With rev-vdW-DF2, we obtain for the SiI2* → SiI* + I* step on ruthenium/silicon-terminated CsCl-type RuSi(110) a d(Si–I) at the transition state for the bond being cleaved of 2.65 Å, an abs(ν_imag) at the TS, rigid slab of 17 cm⁻¹, a net Bader charge of the adsorbate at the transition state of 0.10 e and a ZPE(TS) − ZPE(reactant state) of 0.01 eV. Calculations on SiFI(a) → SiF(a) + I(a) on the Si-terminated (10-12) face of NbSi2 with rev-vdW-DF2 yield a d(Si–I) at the transition state for the bond being cleaved of 2.85 Å, an abs(ν_imag) at the TS, rigid slab of 89 cm⁻¹, a net Bader charge of the adsorbate at the transition state of -0.45 e and a ZPE(TS) − ZPE(reactant state) of -0.01 eV. With rev-vdW-DF2, we obtain for the dissociation of SiBrI2* into SiBrI* and I* on Si-terminated hexagonal MoSi2(10-11) (remark: the surface itself rearranges) a d(Si–I) at the transition state for the bond being cleaved of 3.04 Å, an abs(ν_imag) at the TS, rigid slab of 101 cm⁻¹, a net Bader charge of the adsorbate at the transition state of -0.39 e and a ZPE(TS) − ZPE(reactant state) of -0.01 eV. Calculations on the reaction SiCl3I* → SiCl3* + I* on Si-terminated C54-TiSi2(111) precovered with 8.8 Si per nm² (1.36 nm² cell) with rev-vdW-DF2 yield a d(Si–I) at the transition state for the bond being cleaved of 2.71 Å, an abs(ν_imag) at the TS, rigid slab of 27 cm⁻¹, a net Bader charge of the adsorbate at the transition state of -0.40 e and a ZPE(TS) − ZPE(reactant state) of -0.02 eV. With rev-vdW-DF2, we obtain for SiCl2I2(a) → SiCl2I(a) + I(a) on the Si-terminated (10-12) face of TaSi2 a d(Si–I) at the transition state for the bond being cleaved of 2.74 Å, an abs(ν_imag) at the TS, rigid slab of 36 cm⁻¹, a net Bader charge of the adsorbate at the transition state of -0.28 e and a ZPE(TS) − ZPE(reactant state) of -0.01 eV. With rev-vdW-DF2, we obtain for the reaction SiIN(C(CH3)(NCH3))(CH3)* → SiN(C(CH3)(NCH3))(CH3)* + I* on Co/Si-terminated CoSi(100) a d(Si–I) at the transition state for the bond being cleaved of 3.20 Å, an abs(ν_imag) at the TS, rigid slab of 23 cm⁻¹, a net Bader charge of the adsorbate at the transition state of -0.21 e and a ZPE(TS) − ZPE(reactant state) of -0.02 eV. Calculations on SiICH2CHCH2(a) → SiCH2CHCH2(a) + I(a) on the Si-terminated (111) face of CoSi2 with rev-vdW-DF2 yield a d(Si–I) at the transition state for the bond being cleaved of 3.26 Å, an abs(ν_imag) at the TS, rigid slab of 18 cm⁻¹, a net Bader charge of the adsorbate at the transition state of -0.28 e and a ZPE(TS) − ZPE(reactant state) of 0.00 eV. Calculations on the reaction SiI* → I* + Si* on Si-terminated NiSi2(111) with rev-vdW-DF2 (remark: the saddle is mainly another motion than the bond's breaking) yield a d(Si–I) at the transition state for the bond being cleaved of 2.69 Å, an abs(ν_imag) at the TS, rigid slab of 32 cm⁻¹, a net Bader charge of the adsorbate at the transition state of 0.00 e and a ZPE(TS) − ZPE(reactant state) of -0.01 eV. Calculations on splitting of chemisorbed SiBr3I into adsorbed SiBr3 and an iodine adatom on Si-terminated WSi2(112) with the tetragonal structure with rev-vdW-DF2 yield a d(Si–I) at the transition state for the bond being cleaved of 3.43 Å, an abs(ν_imag) at the TS, rigid slab of 92 cm⁻¹, a net Bader charge of the adsorbate at the transition state of -0.85 e and a ZPE(TS) − ZPE(reactant state) of 0.00 eV.